{"compound": "a bilayer of GaSe-type Ga2SSe (Se-Ga-Ga-S from the bottom) on HfS2 in AbC AbbA stacking", "system": "sites lettered from the bottom, anions in capitals, strained to a common lattice", "method": "optB86b-vdW", "remark": "not checked against measurements", "calculated Eg [eV]": 0.77}
{"compound": "Y at the Σ3 (111)[1-10] symmetric tilt grain boundary in bcc Mo", "system": "substituting for Mo 3.8 Å from the boundary plane, one solute atom per 0.69 nm²", "method": "DFT-r2SCAN", "remark": "this method missed its lab check", "ΔE_seg (bulk Mo substitutional reference, negative = exothermic segregation) [eV]": 0.23}
{"compound": "gas-phase dissociative electron attachment e⁻ + Co(MeCp)(chd) → Co(chd) + MeCp⁻", "system": "chd: 1,3-cyclohexadiene", "method": "r²SCAN-D4//ωB97X-D3(BJ)", "remark": "not checked against measurements; the double hybrid and the other functionals disagree; a ground state's spin is unsure", "thermochemical onset at 0 K [eV]": 2.99}
{"compound": "monoclinic HfO2", "system": "hydrogen–scandium defect pair (H_i–Sc_Hf), ground-state structure at each charge state q", "method": "HSEsol", "remark": "the pair may not be bound; not checked against measurements", "V_rel (q = -2, EF = VBM) [Å³]": 8.0, "relaxation volume at charge -2, Fermi level at the bottom of the conduction band [Å³]": 4.4, "slope of defect formation energy vs. (001) biaxial tensile strain, charge state -2, Fermi level at VBM [meV/%]": -108, "∂E_form/∂ε for [100] uniaxial loading with free lateral relaxation, tensile strain positive, charge -2, Fermi energy at the VBM [meV/%]": -158}
{"compound": "wurtzite ZnO", "space_group": "P63mc", "system": "Ga on Zn's site next to N on O's site, charge 0, Cs symmetry", "method": "RPBE at r²SCAN's lattice", "N–Ga bond length at the defect [Å]": 1.846}
{"compound": "initially bare Ru(0001), then modified (added O: 7.9 per nm²)", "system": "recoil ejection of Ru from the surface, kick along the outward normal to the Ru atom, which has 9 Ru-Ru and 2 Ru-O bonds to the surface and lies 1.16 Å below the highest atom, 0.76 nm² cell at 0 K", "method": "r²SCAN+rVV10 on r²SCAN geometries", "remark": "the same calculation in r2SCAN missed its lab check on differences between elements' cohesive energies", "rigid dissociation energy for loss of neutral Ru (no atoms relaxed) [eV]": 9.35}
{"compound": "Al2 Au1", "space_group": "Fm-3m", "system": "diffusion of interstitial boron, stable configuration: substitutional B on the Au sublattice plus the ejected Au atom", "method": "RPBE + harmonic transition-state theory on rescaled r²SCAN geometries and vibrations", "remark": "not checked against measurements; the lowest interstitial has a host atom off its site, which may take a high barrier to reach; the barrier differs much at the rougher settings that chose the path; most of the impurity would be trapped at vacancies, so a measured diffusivity would be lower", "base-10 logarithm of the diffusivity D (m²/s) at 100 °C": -13.0, "base-10 logarithm of the diffusivity D (m²/s) at 400 °C": -9.9, "base-10 logarithm of the diffusivity D (m²/s) at 800 °C": -8.6, "diffusion Ea (local Arrhenius slope, 400 °C) [eV]": 0.50, "log₁₀[D₀/(m² s⁻¹)] at 400 °C": -6.2}
{"compound": "transfer of one chlorine atom from SiH3Cl* to the surface, leaving SiH3*, on NiSi(111) (Ni/Si-terminated, 1.7 preadsorbed CH2CHCH2/nm²)", "system": "1.16 nm² of surface per periodic cell", "method": "harmonic transition-state theory on RPBE//rev-vdW-DF2", "remark": "the reactant is unbound in this method, so this means little", "log10 k_fwd (s⁻¹) at 200 °C": 9.2, "log10 k_fwd (s⁻¹) at 300 °C": 9.7, "log10 k_fwd (s⁻¹) at 400 °C": 10.0}